Computed values

compound & symmetry & system & method & remark & E$_{surf}$ [J/m2] & measured \\
\hline
tetragonal Dy1 Fe8 Mo4(110) & I4/mmm & - & r²SCAN & - & 2.26 & - \\
TiCoPd2 & P4/mmm & (221) surface & GGA-PBEsol & - & 2.36 & - \\
monoclinic Br1 Cl1 Gd1(101) & Pm & - & r2SCAN+rVV10 & may be polar & 0.48 & - \\
ScTiCo6 & Fm-3m & (211) surface & r²SCAN & perhaps lowered by a distortion & 2.02 & - \\
hexagonal Al3 Ni2 Y1(10-10) & P6/mmm & spin polarisation off & r²SCAN & - & 1.76 & - \\
rhombohedral Co3 Mn2(01-18) & R-3m & - & r²SCAN & - & 2.48 & - \\
tetragonal Be1 Co2(107) & I4/mmm & - & r²SCAN & - & 2.57 & - \\
monoclinic Be1 Cd6 Cr16 Ni1 S32(100) & Cm & - & r²SCAN & may be polar & 0.97 & - \\
monoclinic Mn1 Te4 V4(001) & Cm & - & r2SCAN+rVV10 & - & 0.50 & - \\
tetragonal Cr1 Ga3 Ru4(114) & I4/mmm & - & r²SCAN & - & 2.08 & - \\
orthorhombic Br4 K1 Tl1(110) & Pnma & - & r2SCAN+rVV10 & - & 0.17 & - \\
monoclinic Ag4 S1 Se1(10-2) & P2$_{1}$ & - & r2SCAN+rVV10 & - & 0.60 & - \\
chalcopyrite CdSiAs$_{2}$(110) & I-42d & - & r²SCAN & - & 0.62 & - \\
Ca4MgPdSi2 & I4/mcm & (321) surface & r²SCAN & - & 0.89 & - \\
monoclinic Cu1 Ga1 S3 Zn1(40-1) & P2$_{1}$ & - & r²SCAN & - & 0.53 & - \\
monoclinic Be1 C2 Ca1 O6(10-2) & Pc & - & r²SCAN & may be polar & 0.92 & - \\
AsS2 & P21 & (21-2) surface & r2SCAN+rVV10 & - & 0.22 & - \\
monoclinic Cr1 F5 O1 Tc1(111) & P2/c & - & r2SCAN+U & may be polar & 0.98 & - \\
orthorhombic Bi3 Fe1 O6(110) & Cmc2$_{1}$ & - & r2SCAN+U & - & 0.33 & - \\
cubic Se2 Sn1(210) & Pa-3 & - & r2SCAN+rVV10 & - & 0.20 & - \\
hexagonal-diamond Ge(10-13) & - & - & r²SCAN & - & 1.15 & Ge (Fd-3m): surface energy 1.06 J/m² ({111} implied) \\
hexagonal C1 N4 Ta5(10-12) & P-6m2 & - & r²SCAN & - & 2.98 & - \\
C21N & P-1 & (001) surface & r²SCAN & - & 0.05 & - \\
Pd4P & Pm & (101) surface & r²SCAN & - & 1.34 & - \\